DFT results

transition-state theory on HSE06-D3(BJ)//r²SCAN+rVV10 run on α-cristobalite SiO2(101) terminated by 4.9 non-geminal single silanol groups per nm², reaction O-AlMe(OiPr)* + H → O-AlMe* + iPrOH (ligand's removal by a hydrogen atom; following O-H* + AlMe2(OiPr) → O-AlMe(OiPr)* + CH4; the grafted Al is bonded to one O and one OH of the surface), slab model with a 1.63 nm² lateral cell (remark: not checked against measurements; the products lie above the transition state) finished: log10 of the reaction rate per free site in s⁻¹ from the gas at 1 Torr and 100 °C = -8.5, log10 of the reaction rate per free site in s⁻¹ from the gas at 1 Torr and 200 °C = -5.6, log10 of the reaction rate per free site in s⁻¹ from the gas at 1 Torr and 300 °C = -3.7, log10 of the reaction rate per free site in s⁻¹ from the gas at 1 Torr and 400 °C = -2.4
transition-state theory on r²SCAN+rVV10 run on otherwise H-terminated Si(001)-(2×1), reaction AsH3(g) → AsH2* + H* (dissociative adsorption) at the two atoms of one dimer (bare Si and bare Si), slab model with a 2.36 nm² lateral cell (remark: this method missed its lab check on barriers) finished: log10 of the reaction rate per free site in s⁻¹ from the gas at 1 Torr and 400 °C = 4.6, log10 of the reaction rate per free site in s⁻¹ from the gas at 1 Torr and 600 °C = 4.2, log10 of the reaction rate per free site in s⁻¹ from the gas at 1 Torr and 800 °C = 3.9, log10 of the reaction rate per free site in s⁻¹ from the gas at 1 Torr and 1000 °C = 3.8, log10 of the rate constant in s⁻¹ from the adsorbed state at 400 °C = 9.6, log10 of the rate constant in s⁻¹ from the adsorbed state at 600 °C = 10.3
transition-state theory on rev-vdW-DF2//r²SCAN+rVV10 run on clean Si(001)-2x1, reaction Si3H8(g) → SiH(SiH3)2* + H* (dissociative adsorption) at neighbouring atoms of two dimers in one row (bare Ge and bare Ge), slab model with a 2.36 nm² lateral cell (remark: r2SCAN+rVV10 missed its lab check on barriers; a state with two lone dangling bonds may have a lower, spin-polarized form) finished: log10 of the reaction rate per free site in s⁻¹ from the gas at 1 Torr and 400 °C = 1.5, log10 of the reaction rate per free site in s⁻¹ from the gas at 1 Torr and 600 °C = 1.3, log10 of the reaction rate per free site in s⁻¹ from the gas at 1 Torr and 800 °C = 1.3, log10 of the reaction rate per free site in s⁻¹ from the gas at 1 Torr and 1000 °C = 1.3, log10 of the rate constant in s⁻¹ from the adsorbed state at 400 °C = 8.9, log10 of the rate constant in s⁻¹ from the adsorbed state at 600 °C = 9.7
transition-state theory on r²SCAN+rVV10 run on hydroxylated anatase TiO2(001), OH_t density = 4.7 nm⁻² (t = terminal), reaction OH* + EtSH → SEt* + H2O (surface group's replacement), slab model with a 1.28 nm² lateral cell (remark: not checked against measurements; the barrier may be largely the molecule's release from another site; the products lie above the transition state) finished: log10 of the reaction rate per free site in s⁻¹ from the gas at 1 Torr and 100 °C = -0.5, log10 of the reaction rate per free site in s⁻¹ from the gas at 1 Torr and 200 °C = -0.2, log10 of the reaction rate per free site in s⁻¹ from the gas at 1 Torr and 300 °C = 0.0, log10 of the reaction rate per free site in s⁻¹ from the gas at 1 Torr and 400 °C = 0.2, log10 of the rate constant in s⁻¹ from the adsorbed state at 100 °C = 3.4, log10 of the rate constant in s⁻¹ from the adsorbed state at 200 °C = 5.4
transition-state theory on r²SCAN+rVV10 run on NH2/NH-terminated β-Si3N4(0001) (6.0 NH2/nm², 6.0 NH/nm²), etch step (*N)2TiF2 + H2O(g) → (*N)TiF2(OH) + *NH (H2O breaking the Ti-N back bond; once the site has reacted with 1 HF; Ti in place of the reacting Si atom; the site also has a dative bond to *NH2), simulation box with 1.50 nm² in-plane area (remark: this method missed its lab check on barriers) finished: log10 of the reaction rate per free site in s⁻¹ from the gas phase at 1 Torr and 25 °C = 3.0, log10 of the reaction rate per free site in s⁻¹ from the gas phase at 1 Torr and 250 °C = 2.3, log10 of the reaction rate per free site in s⁻¹ from the gas phase at 1 Torr and 600 °C = 2.1, log10 of the rate constant in s⁻¹ for reaction from the adsorbed state at 25 °C = 4.6, log10 of the rate constant in s⁻¹ for reaction from the adsorbed state at 250 °C = 7.4, log10 of the rate constant in s⁻¹ for reaction from the adsorbed state at 600 °C = 8.9